Computed values

Formula & Symmetry & System & Theory & Remark & Result \\
\hline
surface-fluorinated monoclinic HfO2(001) bearing 7.6 bridging fluorine atoms per square nanometer & - & Mo atom (bonded to 2 O and 2 Cl, and to O of the surface) of intact adsorbed MoO2Cl2, 0.95 nm⁻² coverage & PBEsol ΔSCF on r2SCAN+rVV10 geometries & its lab check passed, but had no case like this; one of several forms of this termination; the surface is metastable, as it has a lower form; partly dissociated, with a bond stretched by over 18%; its calibration, in a metal, may not carry over; less sure, as electrons probably drifted into a level that the hole pulls down; functionals disagree widely; less sure for a transition metal in a compound & E_B(Mo 3d5/2) (adsorbate-free surface E_vac = 0, calibrated to one experimental line) 238.12 eV \\
gas-phase electron-impact dissociative ionization Zn(SiH3) + e⁻ → Zn⁺ + SiH3 + 2e⁻ & - & - & r2SCAN-D4//ωB97X-D3(BJ) & not checked against measurements & thermodynamic threshold (T = 0 K) 10.12 eV \\
Si0.5Ge0.5(100)-(2×1), with one H on each dimer atom & - & etch step (*Ge)2(*SiH)GeH + HCl(g) → (*Ge)2GeHCl + *SiH2 (HCl breaking the Ge-Si dimer bond), 1.22 nm² cell & r2SCAN+rVV10 & one random arrangement of the alloy & r(Ge-Cl) at the TS, bond formed 3.21 Å; r(Si-H) at the TS, bond formed 1.70 Å; r(Cl-H) at the TS, bond broken 1.93 Å; r(Ge-Si) at the TS, bond broken 3.00 Å; lower bound on the imaginary-mode wavenumber of the transition state 626 cm^-1 \\
zinc-blende ZnSe & F-43m & interstitial Ta, with the pure elements as reservoirs & r2SCAN with HSE06 band edges & a lower state may be missing; not checked against measurements & ΔH_f (E_F = E_VBM + E_g/2) 3.61 eV; equilibrium charge state for a mid-gap Fermi level 2 e \\
bare α-Al2O3(0001) & - & F atom (bonded to C; F-C 1.33 Å; one of 3 alike) of intact adsorbed hexafluorobutadiene, coverage 0.73 per nm² & PBEsol ΔSCF on r2SCAN+rVV10 geometries & its lab check passed, but had no case like this & E_B(F 1s) (adsorbate-free surface E_vac = 0, calibrated to one experimental line) 692.28 eV \\
underdense amorphous InGaZnO4 of density 4.75 g/cm³ & - & nearest metal to an H on metal at an O vacancy holding one H (charge -1; with two electrons trapped on metals) & r2SCAN ΔSCF & not checked against measurements; a learned potential made the glass; some sites may ionize in a larger cell; some sites aren't minima in HSE06; most sites are probably less stable than at charge +1 & dispersion (1 s.d.) of indium 3d core-level shifts among the 4 such sites occupied by indium 0.34 eV \\
bare copper(111) & - & reaction Ru(EtCp)2 → C14H17Ru* + H* (by C-H scission; Ru(EtCp)2 = bis(ethylcyclopentadienyl)ruthenium) at a full inhibitor layer of HCOOH (bound by HCOOH → CHO2* + ½ H2; 6.7 per nm²), less one molecule per cell,, slab cell with a surface area of 1.48 nm² & rev-vdW-DF2//r2SCAN+rVV10 & not checked against measurements; an unconfirmed saddle & TS energy relative to separated reactants 1.09 eV; transition-state energy relative to the adsorbed state 1.93 eV; E_TS(inhibited) − E_TS(uninhibited), each at its best site 0.75 eV \\
unimolecular decomposition of ScCl3(PH3)(g) to ScCl2(PH3)(g) and Cl(g) & - & - & B2GP-PLYP-D3(BJ)//ωB97X-D3(BJ) & not checked against measurements & bond cleavage energy at 0 K 5.40 eV \\
the gas-phase reaction PCl3 + NH3 → PCl2(NH2) + HCl & - & - & transition-state theory on r2SCAN-D4//PBE0-D3(BJ) & not checked against measurements; the barrier from the reactants' complex may be much higher & log10 of the pseudo-first-order rate coefficient (s⁻¹) at 200 °C under 100 Pa of the co-reactant -0.6; log10 of the pseudo-first-order rate coefficient (s⁻¹) at 300 °C under 100 Pa of the co-reactant -0.1; log10 of the pseudo-first-order rate coefficient (s⁻¹) at 400 °C under 100 Pa of the co-reactant 0.3 \\
gaseous B(SiMe3)Cl2 & - & name: dichloro(trimethylsilyl)borane & ωB97X-D3(BJ) & - & Hirshfeld charge of the boron atom 0.06 e; Hirshfeld charge on the trimethylsilyl ligand 0.07 e; Hirshfeld net atomic charge on each chlorine -0.07 e \\
amorphous multicomponent oxide with In, Ga and Zn cations in a mole ratio of 3:1:2 & - & O atom (bonded to 1 In, 1 Ga and 2 Zn at 1.97 to 2.17 Å), quenched structure 2, no defects & HSE06 on r2SCAN geometries & such values missed their lab check; a learned potential made the glass & NQCC C_Q for ¹⁷O -3.20 MHz \\
F-43m InP host with carbon incorporated at 3.12% of the phosphorus lattice positions (6.1×10²⁰ cm⁻³) & - & ordered neutral dopants, r2SCAN+rVV10 lattice parameters of the pristine host, spin-orbit coupling neglected & r2SCAN & not checked against measurements & doping-induced valence band edge shift (aligned at the host cores) 0.045 eV; spectral weight retained by the valence band edge 99 %; C share of the VB edge 2.7 %; ΔE_CBM (doped minus undoped, host cores aligned) -0.065 eV; remaining spectral weight at the bottom of the conduction band 96 %; atom-projected weight of C at the conduction band edge E_C 2.5 % \\
N-doped 3C-SiC (F-43m) with 3.12% of the C sites substituted (1.5×10²¹ cm⁻³) & - & neutral dopants on a regular lattice, r2SCAN cell of the dopant-free crystal, SOC off & HSE06 on r2SCAN geometries & not checked against measurements & rigid-band E_F − E_CBM of the pure host at equal electron concentration 0.658 eV; DOS at the Fermi level in the rigid-band approximation (undoped host, same electron density) 3.9e+21 per eV per cm³ \\
clean Si(001)-(2×1) surface & - & reaction GeH4(g) → GeH3* + H* (dissociative adsorption; GeH3 goes to the C atom and H to the Si atom) at the two atoms of one dimer (bare Si and bare C), lateral cell area of 2.36 nm² & rev-vdW-DF2//r2SCAN+rVV10 & r2SCAN+rVV10 missed its lab check on barriers & forward reaction barrier from the adsorbed state 0.36 eV; transition state energy with respect to the isolated reactants -0.04 eV; E_a,rev 1.84 eV; ΔE‡_overall, largest rise from any state to a subsequent one 0.36 eV \\
amorphous gallium-zinc oxide (1:1 Ga:Zn) & - & Zn atom (bonded to 4 O; 3.46 Å from the defect) at interstitial H (charge -1; as a hydroxyl; nearest metals Ga at 2.4 Å, Zn at 2.4 Å, Zn at 2.7 Å, Zn at 3.1 Å and Zn at 3.2 Å) & r2SCAN & such values missed their lab check; a learned potential made the glass; metals trap two of the electrons, and in HSE06 such forms are almost never as stable as charge +1; includes a lasting rearrangement of the glass & ⁶⁷Zn quadrupole coupling C_Q (eQV_zz/h) 28.1 MHz; asymmetry parameter η of the electric field gradient tensor 0.60 \\
monoclinic ZrO2, space group P21/c, doped with magnesium (3.12% of cation sites) and containing 1.56% compensating oxygen vacancies & - & ε_xx = ε_yy = +1% referred to the polar phase's (001) plane, this phase's own lowest-energy orientation, one SQS realization, Zr31MgO63 & r2SCAN+rVV10 & - & ECN(Mg) 5.7; d_mean(Mg), bond length 2.120 Å; ECN(Zr) 6.7; d_mean(Zr), bond length 2.145 Å; ECN(O) 3.4; d_mean(O), bond length 2.146 Å \\
monoclinic ZrO2, space group P21/c, doped with iron (18.8% of cation sites) and containing 4.69% compensating oxygen vacancies & - & stress-free, Zr26Fe6O61 SQS supercell, one configuration & HSE06 on r2SCAN+rVV10 geometries & not checked against measurements; an electronic state is unsure & calculated E_g (counting any defect levels) 3.34 eV \\
amorphous multicomponent oxide with In, Ga and Zn cations in a mole ratio of 1:3:2 & - & Ga atom (bonded to 4 O; to 6 O without the defect; 2.20 Å from the defect) at an O vacancy holding one H (charge +1; as H on metal; the missing O was bonded to 2 In, 1 Ga and 1 Zn; nearest metals In at 2.1 Å, In at 2.2 Å, Ga at 2.2 Å, Zn at 2.6 Å and Zn at 3.6 Å) & HSE06 on r2SCAN geometries & such values missed their lab check; a learned potential made the glass & ⁷¹Ga quadrupole coupling constant (C_Q) 28.3 MHz \\
perovskite BaTiO3 with 4 Ca for Ba in 8 formula units & - & one quasi-random cell, stress-free, space group Pmm2, pseudocubic axes a ≤ b ≤ c & PBEsol & not checked against measurements & lattice parameter a 3.853 Å; lattice constant b 3.870 Å; c 4.071 Å; unit-cell volume per formula unit (V/Z) 60.71 Å^3 \\
Al-terminated θ-CuAl2(001) surface with one Al atom at 2.3 Å depth replaced by B & - & boron relaxes away from the ideal site & r2SCAN+rVV10 on rescaled rev-vdW-DF2 geometries & the same calculation in rev-vdW-DF2 missed its lab check on pure metals; metastable, as a structure with a displaced host atom lies lower & substitutional impurity formation energy (μ_B set by gaseous BH3 minus 3/2 H2, μ_Al by bulk solid Al) 1.06 eV \\
NbH* → Nb* + H* on Si-terminated NbSi2(10-12) & - & - & RPBE//rev-vdW-DF2 & this method puts whole depositions too far uphill; the surface itself rearranges & reaction energy with each species adsorbed separately -0.18 eV \\
RuO4 adsorbed on α-quartz SiO2(0001) with 9.7 × 10¹⁴ geminal silanols per cm² & - & associative (non-dissociative) adsorption at 0.70 nm⁻² & RPA+rSE@PBEsol//r2SCAN+rVV10 & not checked against measurements & E_slab+ads − E_slab − E_ads,free -0.37 eV \\
P42/mnm SnO2 with [Br_O] = 1.7×10²¹ cm⁻³ (3.12% of O sites) & - & periodic array of neutral dopants, at the undoped r2SCAN lattice, site symmetry m, no spin-orbit coupling & TASK on r2SCAN geometries & not checked against measurements; another form is close in energy, and other methods may prefer it & v_doped/v_undoped (band velocity at the Fermi surface, supercell folding corrected) 0.96; unfolded spectral weight at the Fermi level 93 %; contribution of bromine orbitals to the band on the Fermi surface (FS) 2.3 %; host band weight on the substitution site before doping (at the Fermi surface) 1.5 % \\
H interstitial near the SiO2–Si(110) interface & - & Δz = 3.4 Å into Si from interface 2, 2 Si bonded in the +1 state, 1 Si in the -1 state & TASK & one site in one model; a metastable level in HSE06; its depth differs with its charge; the same calculation in HSE06 missed its lab check & (+1/0) charge transition level above the Si VBM 0.69 eV; (0/-1) charge transition level above the Si VBM 0.83 eV \\
Cl-covered Ge(001)-2×1 & - & reaction SiH4(g) + Cl* → H* + SiH3Cl(g) (exchange with a surface group; the two bonds swap partners) at a surface Sn atom next to Ge, 2.56 nm² cell & ωB97M-V//r2SCAN+rVV10 with a CCSD(T) cluster correction & not checked against measurements & E_ads of the unreacted molecule (negative = bound) -0.23 eV; reaction energy with both reactants and products at infinite separation -0.12 eV; energy of the adsorbed products relative to the separated reactants, before desorption -0.35 eV; desorption energy of the gaseous product 0.23 eV \\
electron-induced heterolytic cleavage TaCl3(NH2) → TaCl2(NH2)⁺ + Cl⁻ in the gas phase & - & - & CCSD(T)//ωB97X-D3(BJ) & not checked against measurements & thermodynamic threshold (T = 0 K) 7.79 eV \\
Sr adatom on a free-standing 1H-WS2 monolayer with a V_S2 column vacancy (top and bottom S of the same column missing) & - & - & rev-vdW-DF2 on r2SCAN+rVV10 geometries & the same calculation in r2SCAN+rVV10 missed its lab check & maximum binding energy over all sites, relative to the free atom (positive = bound) 3.04 eV; ΔE_TS for atom permeation, referenced to the gas-phase atom 5.30 eV; energy change from an adatom on the pristine sheet to the most stable site -2.18 eV; transition-state energy for passing through the sheet, relative to an adatom on the pristine sheet 6.15 eV \\
Mg at the coincidence interface of Cu(111) with N-terminated WC-type TaN(0001) & - & one solute atom per 0.66 nm², matched at 4:3 surface cells, rotated by 30°, TaN strained by -0.6% and -0.6% & PBEsol & the same calculation in r2SCAN missed its lab check; an idealized interface, with no sites tried inside the TaN; the fracture surfaces are metastable & solute-induced change in the work of separation per solute atom in the Rice-Wang model, solute on the TaN side after fracture (negative = embrittling) -0.99 eV \\
substitutional tin (Sn_Ga) with additional hydrogen near the a-SiO2/a-InGaZnO4 heterointerface & - & 2.6 Å from interface 1 on the amorphous InGaZnO4 side & HSE06 & one site in one model; shallow levels aren't counted & equilibrium charge state over the entire bandgap of amorphous InGaZnO4 2 e \\
porous organosilicate glass (SiCOH) with a CH3:Si ratio of 2:3 (Si27C18O45H54 model) & - & one H2O molecule, one amorphous cell, at the diffusion path's bottleneck, nearest atom 2.4 Å from its center in the gas-free matrix, minimum penetrant–matrix distance H–H 2.32 Å & r2SCAN+rVV10 & this method missed its lab check on average over such films; the glass is a bond-switching model; one of the path's saddles is unconfirmed, so the barrier may be too low; a lower path may be missing & energy barrier for permeation from the gas phase to the highest saddle point on the most favourable path through the glass -0.20 eV; bottleneck energy of the easiest diffusion path through the glass, relative to the most stable site 0.31 eV; permeation-barrier zero-point correction ΔE_ZPE 0.04 eV \\
cubic LuCu5 & - & cell and coordinates from the r²SCAN meta-GGA & LAK + Boltzmann transport with a constant relaxation time & the same calculation in r2SCAN missed its lab check on Hall coefficients for a constant mean free path & ordinary Hall effect (OHE) coefficient at 295 K (weak field, negative for electrons) 2.20 ×10⁻¹⁰ m³/C \\
CH2CO adsorbate on Ru(10-11) & - & - & rev-vdW-DF2 & - & shortest C–Ru bond length between adsorbate and surface 2.05 Å; shortest O–Ru bond length between adsorbate and surface 2.10 Å; max. C-H bond length (adsorbate) 1.10 Å; C–C bond distance in the adsorbate 1.42 Å; d_C–O of the adsorbed species 1.37 Å \\